[DFT-r2SCAN] Sc2Pt4AlSi3 (space group P-4m2): elastic constant (C11) = 213 GPa, elastic constant (C12) = 129 GPa, elastic constant (C13) = 161 GPa, elastic constant (C33) = 251 GPa, elastic constant (C44) = 54.3 GPa, elastic constant (C66) = 61.6 GPa
[DFT-r2SCAN] Y6Ir2O (space group P21/c): elastic constant (C46) = -1.4 GPa
[r²SCAN+rVV10] BaCaMgSbP (space group Cmc2_1): elastic constant (C11) = 90.3 GPa, elastic constant (C12) = 33.9 GPa, elastic constant (C13) = 28.3 GPa, elastic constant (C22) = 61.3 GPa, elastic constant (C23) = 26.5 GPa, elastic constant (C33) = 54.8 GPa
[DFT-r2SCAN] SrPd2AsP (space group I4/mmm): elastic constant (C11) = 138 GPa, elastic constant (C12) = 76.0 GPa, elastic constant (C13) = 69.2 GPa, elastic constant (C33) = 166 GPa, elastic constant (C44) = 39.7 GPa, elastic constant (C66) = 28.5 GPa
[DFT-r2SCAN] LaErS3 (space group P2_1/m): elastic constant (C44) = 46.5 GPa, elastic constant (C55) = 30.8 GPa, elastic constant (C66) = 37.6 GPa, elastic constant (C15) = -5.1 GPa, elastic constant (C25) = -4.1 GPa, elastic constant (C35) = 1.0 GPa
[DFT-r2SCAN] BaPd5Ge2 (space group Immm): elastic constant (C44) = 24.0 GPa, elastic constant (C55) = 51.8 GPa, elastic constant (C66) = 39.3 GPa
[DFT-r2SCAN] Zr4Rh3Pt (space group Pm): elastic constant (C46) = -0.5 GPa
[DFT-r2SCAN] Cs2Mo3O10 (space group C2/c): elastic constant (C44) = 7.0 GPa, elastic constant (C55) = 16.8 GPa, elastic constant (C66) = 6.3 GPa, elastic constant (C15) = -1.7 GPa, elastic constant (C25) = -4.4 GPa, elastic constant (C35) = 1.0 GPa